Simulation summary

Q: What does transition-state theory on r²SCAN+rVV10 (no better than guessing on published processes) give for the initial uptake of W(CO)6 with no inhibitor on adsorbate-free TiN(100) paired with non-crystalline SiO2 bearing 4.1 OH per square nanometre (p_precursor = 10 Pa) (remark: this method missed its lab check on sticking probabilities; first steps on ideal surfaces, not a film's selectivity; one patch of a glass that a learned potential made; the limits are for a further step that takes 1 s or no time; the slab has a lower form; this approach missed its lab check on selectivity)?
A: The lower bound of log10 of the TiN(100)-to-SiO2 uptake-rate ratio at 250 °C is 8.7, the lower bound of log10 of the TiN(100)-to-SiO2 uptake-rate ratio at 350 °C is 5.0, the upper limit of log10 of the uptake rate on TiN(100) over that on SiO2 at 250 °C is 11.0 and the upper limit of log10 of the uptake rate on TiN(100) over that on SiO2 at 350 °C is 9.9.